r²SCAN run on LaPtAg [Cmcm] finished: D(E_F) with spin-orbit interaction = 0.52 per eV per atom
r²SCAN run on Ca₂LaPtO₆ [P2₁/c] finished: D(E_F) with spin-orbit interaction = 0.51 per eV per atom, cohesive energy with SOC = 5.43 eV/atom
r²SCAN+rVV10 run on Y₂Sb₂O [C2/m] finished: D(E_F) with spin-orbit interaction = 0.18 per eV per atom
r²SCAN run on Tm₄Ir₇Ge₆ [Im3̄m] finished: D(E_F) with spin-orbit interaction = 0.32 per eV per atom
r²SCAN run on TaNb₄W₄ [I4/mmm] finished: D(E_F) with spin-orbit interaction = 0.68 per eV per atom, cohesive energy with SOC = 7.09 eV/atom
r²SCAN run on Pd₂PtSb₄ [C2/m] finished: D(E_F) with spin-orbit interaction = 0.36 per eV per atom
r²SCAN run on NiPdPt [Cmcm] finished: D(E_F) with spin-orbit interaction = 0.85 per eV per atom
r²SCAN run on TaCrNi₁₄ [P4/mmm] finished: D(E_F) with spin-orbit interaction = 1.20 per eV per atom, cohesive energy with SOC = 4.73 eV/atom
r²SCAN run on NiIrGaAl [P4mm] finished: D(E_F) with spin-orbit interaction = 0.37 per eV per atom
r²SCAN+rVV10 run on Ca2Au2BiSb [Pm] finished: D(E_F) with spin-orbit interaction = 0.07 per eV per atom
r²SCAN run on CaPt₂SnSi [P4/nmm] finished: D(E_F) with spin-orbit interaction = 0.40 per eV per atom
r²SCAN run on In5Sn [C2/m] finished: D(E_F) with spin-orbit interaction = 0.44 per eV per atom